an amorphous MgTiO3 gate dielectric on Si was studied in r2SCAN meta-GGA (remark: a learned potential made the glass; this method failed its lab check), where its insulator density equals 3.357 g/cm^3 and its optical permittivity of the dielectric equals 3.924.
Within r2SCAN meta-GGA, an amorphous Be0.9Ga0.1O1.05 gate dielectric on GaN (remark: a learned potential made the glass) is found to have an insulator density of 2.756 g/cm^3 and an optical permittivity of the dielectric of 2.711.
an amorphous Al0.7Zr0.3ON0.43 gate dielectric on GaN was studied in r2SCAN meta-GGA (remark: a learned potential made the glass), where its insulator density equals 3.844 g/cm^3 and its optical permittivity of the dielectric equals 3.913.
an amorphous HfMgO3 gate dielectric on Ge7Sn was studied in r2SCAN meta-GGA (remark: a learned potential made the glass; this method failed its lab check), where its insulator density equals 6.857 g/cm^3 and its optical permittivity of the dielectric equals 3.622.
Within r2SCAN meta-GGA, amorphous Si0.9Ga0.1O1.67N0.19 on 4H-SiC (remark: a learned potential made the glass) is found to have an insulator density of 2.428 g/cm^3 and an optical permittivity of the dielectric of 2.313.
amorphous Tm0.9Mg0.1O1.45 on 4H-SiC was studied in r2SCAN meta-GGA (remark: a learned potential made the glass), where its insulator density equals 8.542 g/cm^3 and its optical permittivity of the dielectric equals 3.659.
Within r2SCAN meta-GGA, an amorphous Ge0.9Si0.1O1.71N0.19 gate dielectric on GaN (remark: a learned potential made the glass) is found to have an insulator density of 3.584 g/cm^3 and an optical permittivity of the dielectric of 2.746.
an amorphous Be0.5Hf0.5O1.29N0.14 gate dielectric on 4H-SiC was studied in r2SCAN meta-GGA (remark: a learned potential made the glass), where its insulator density equals 7.208 g/cm^3 and its optical permittivity of the dielectric equals 3.934.
an amorphous HfO1.22N0.52 gate dielectric on GaN was studied in r2SCAN meta-GGA (remark: a learned potential made the glass), where its insulator density equals 9.632 g/cm^3 and its optical permittivity of the dielectric equals 5.165.
Within r2SCAN meta-GGA, amorphous Y2Zn2O5 on GaN (remark: a learned potential made the glass) is found to have an insulator density of 5.144 g/cm^3 and an optical permittivity of the dielectric of 3.824.
an amorphous Al2Zr2O7 gate dielectric on Si was studied in r2SCAN meta-GGA (remark: a learned potential made the glass; this method failed its lab check), where its insulator density equals 4.207 g/cm^3 and its optical permittivity of the dielectric equals 3.596.
amorphous Mg0.6Ga0.4O1.2 on 4H-SiC was studied in r2SCAN meta-GGA (remark: a learned potential made the glass), where its insulator density equals 3.887 g/cm^3 and its optical permittivity of the dielectric equals 3.088.
an amorphous Al0.7Ti0.3O1.65 gate dielectric on single-layer WSe2 was studied in r2SCAN meta-GGA (remark: a learned potential made the glass; this method failed its lab check), where its insulator density equals 3.057 g/cm^3 and its optical permittivity of the dielectric equals 3.242.
an amorphous Ta0.8Ba0.2O2.2 gate dielectric on SiGe3 was studied in r2SCAN meta-GGA (remark: a learned potential made the glass; this method failed its lab check), where its insulator density equals 6.720 g/cm^3 and its optical permittivity of the dielectric equals 3.688.
Within r2SCAN meta-GGA, an amorphous P2O5 gate dielectric on InGaSb2 (remark: a learned potential made the glass; this method failed its lab check) is found to have an insulator density of 1.923 g/cm^3 and an optical permittivity of the dielectric of 1.993.
an amorphous P0.5Ti0.5O1.93N0.21 gate dielectric on GaN was studied in r2SCAN meta-GGA (remark: a learned potential made the glass), where its insulator density equals 2.525 g/cm^3 and its optical permittivity of the dielectric equals 3.133.
an amorphous P2Si2O9 gate dielectric on GaN was studied in r2SCAN meta-GGA (remark: a learned potential made the glass), where its insulator density equals 2.057 g/cm^3 and its optical permittivity of the dielectric equals 2.039.
an amorphous Ga0.7Mg0.3O1.16N0.13 gate dielectric on Si was studied in r2SCAN meta-GGA (remark: a learned potential made the glass; this method failed its lab check), where its insulator density equals 4.445 g/cm^3 and its optical permittivity of the dielectric equals 3.409.
an amorphous Hf0.6Si0.4O1.45N0.36 gate dielectric on GaN was studied in r2SCAN meta-GGA (remark: a learned potential made the glass), where its insulator density equals 6.475 g/cm^3 and its optical permittivity of the dielectric equals 3.710.
an amorphous P0.8Y0.2O2.3 gate dielectric on 3C-SiC was studied in r2SCAN meta-GGA (remark: a learned potential made the glass; this method failed its lab check), where its insulator density equals 2.424 g/cm^3 and its optical permittivity of the dielectric equals 2.179.
Within r2SCAN meta-GGA, an amorphous Hf0.9Si0.1O1.71N0.19 gate dielectric on GaN (remark: a learned potential made the glass) is found to have an insulator density of 8.525 g/cm^3 and an optical permittivity of the dielectric of 4.188.
an amorphous BaSiO3 gate dielectric on SiGe was studied in r2SCAN meta-GGA (remark: a learned potential made the glass; this method failed its lab check), where its insulator density equals 3.955 g/cm^3 and its optical permittivity of the dielectric equals 2.656.
an amorphous Hf0.7B0.3O1.85 gate dielectric on 4H-SiC was studied in r2SCAN meta-GGA (remark: a learned potential made the glass), where its insulator density equals 7.058 g/cm^3 and its optical permittivity of the dielectric equals 3.530.
Within r2SCAN meta-GGA, an amorphous Si0.7Ho0.3O1.85 gate dielectric on GaN (remark: a learned potential made the glass) is found to have an insulator density of 3.968 g/cm^3 and an optical permittivity of the dielectric of 2.532.
Within r2SCAN meta-GGA, an amorphous Sr2Y2O5 gate dielectric on 4H-SiC (remark: a learned potential made the glass) is found to have an insulator density of 4.574 g/cm^3 and an optical permittivity of the dielectric of 3.481.
Within r2SCAN meta-GGA, an amorphous GaScO3 gate dielectric on single-layer WSe2 (remark: a learned potential made the glass; this method failed its lab check) is found to have an insulator density of 4.234 g/cm^3 and an optical permittivity of the dielectric of 3.668.
an amorphous Pr0.7Be0.3O1.35 gate dielectric on InGaAs2 was studied in r2SCAN meta-GGA (remark: a learned potential made the glass; this method failed its lab check), where its insulator density equals 5.920 g/cm^3 and its optical permittivity of the dielectric equals 3.983.
Within r2SCAN meta-GGA, an amorphous Zn0.8Zr0.2O1.2 gate dielectric on GaN (remark: a learned potential made the glass) is found to have an insulator density of 5.389 g/cm^3 and an optical permittivity of the dielectric of 4.108.
Within r2SCAN meta-GGA, an amorphous Ta0.8Zr0.2O2.4 gate dielectric on 4H-SiC (remark: a learned potential made the glass) is found to have an insulator density of 6.543 g/cm^3 and an optical permittivity of the dielectric of 3.998.
an amorphous P0.6Si0.4O1.67N0.42 gate dielectric on Si was studied in r2SCAN meta-GGA (remark: a learned potential made the glass; this method failed its lab check), where its insulator density equals 2.101 g/cm^3 and its optical permittivity of the dielectric equals 2.253.
amorphous Hf0.7B0.3O1.85 on GaN was studied in r2SCAN meta-GGA (remark: a learned potential made the glass), where its insulator density equals 7.058 g/cm^3 and its optical permittivity of the dielectric equals 3.530.
Within r2SCAN meta-GGA, amorphous La0.6Hf0.4O1.7 on 4H-SiC (remark: a learned potential made the glass) is found to have an insulator density of 7.207 g/cm^3 and an optical permittivity of the dielectric of 4.134.